Formula	Symmetry	Theory	Remark	top zone-centre optical mode [1/cm]
tetragonal Ba3Zr2TiO9	P4/mmm	MACE-MPA-0 (machine-learned potential)	without LO-TO splitting	744